DFT results

At the r2SCAN level, tetragonal Ru2SiB2 (I4/mmm, No. 139) shows a ΔE_f of -0.46 eV/atom.
At the r2SCAN+rVV10 level, rhombohedral GaNbO3 (R-3, No. 148) shows a ΔE_f of -2.23 eV/atom.
According to r2SCAN, Th2Ru12P7 (P-6) has a ΔE_f of -0.84 eV/atom.
At the r2SCANh level, orthorhombic CuGeON (Pmc21, No. 26) (NSP calculation) shows a ΔE_f of -0.66 eV/atom.